Computed values

At the r²SCAN+rVV10 level, orthorhombic CsGdZnSe<sub>3</sub> (Cmcm, no. 63) (calculated at 300 K) shows a frequency at 50% cumulative lattice thermal conductivity of 40 1/cm and a frequency at 90% cumulative lattice thermal conductivity of 103 1/cm.